{"formula": "Ti3Pb", "sg": "Cmcm", "xc": "hybrid DFT (HSE06)", "volume per atom [Å3/atom]": 18.2}